First-principles data

| formula | symmetry | system | method | formation enthalpy [eV atom⁻¹] | measured |
|---|---|---|---|---|---|
| Ti2O3 | Pbca | - | r²SCAN+U | -3.12 | Ti2O3 (R-3c): formation enthalpy = -1535.5 kJ/mol, or -3.1829 eV/atom (298 K) |
| MgMo2B2 | P4/mbm | - | r2SCAN | -0.21 | - |
| Ti3Be7Si2 | C2/m | - | r2SCAN | -0.37 | - |
| Cs2GaP | Fmmm | - | r2SCAN | -0.39 | - |
| MgGa3ZrN5 | R3m | - | r2SCAN | -0.97 | - |
| NiZn2 | Pnma | - | r2SCAN | -0.19 | - |
| SnP2O7 | P63/m | - | HSE06 | -2.15 | - |
| Mn2Fe3Ni3 | P4/mmm | - | r2SCAN | -0.16 | - |
| CsNiF3 | Pm-3m | - | HSE06 | -2.58 | - |
| Mg4NiGe | Cmce | - | r2SCAN | -0.21 | - |
| LaYSb2Se6 | P21/c | - | r2SCAN | -1.23 | - |
| HfZn2Al | P4/mmm | - | PBEsol | -0.34 | - |
| KNaIn2O4 | R-3m | - | r2SCAN | -1.85 | - |
| Ta4C3SCl | P3m1 | - | r2SCAN | -0.89 | - |
| Fe2NiSi | Fm-3m | - | OFR2 | -0.16 | - |
| Sn5SeS4 | Cmc21 | - | r2SCAN | -0.47 | - |
| RbTe2O6 | C2/m | - | r2SCAN | -1.30 | - |
| NbNiOs | Pnma | - | r2SCAN | -0.20 | - |
| Be19CrO20 | P-4m2 | - | r²SCAN+U | -2.98 | - |
| Li15Mg9Pd11AgSn12 | P3m1 | - | r²SCAN+rVV10 | -0.58 | - |
| TaBP2O9 | P2/c | - | r2SCAN | -2.58 | - |
| hcp Re | P63/mmc | - | r2SCAN | 0.00 | - |
| AlSn2Ge2 | I-4 | - | r²SCAN+rVV10 | 0.12 | - |
| Na9CoGe6O18 | R3 | spin polarisation off | r²SCAN+rVV10 | -1.86 | - |
| Tb4MgGa6Al6 | Im-3m | - | r2SCAN | -0.52 | - |
| Y2Zr4O11 | Cm | - | r2SCAN | -3.81 | - |
| Zn3SiAs2Se2 | P-4m2 | - | r2SCAN | -0.54 | - |
| BaBiFeTiO6 | Pmc21 | - | r²SCAN+U | -2.46 | - |
| Y3AgCuAuTe6 | Cm | - | HSE06 | -1.07 | - |
| RbErBeCl6 | P1 | no spin | r²SCAN+rVV10 | -2.28 | - |
| stannite-type CuZn2GaS4 | - | - | r2SCAN | -0.85 | - |
| RaThHg2Tl2 | P-6m2 | - | PBEsol | -0.32 | - |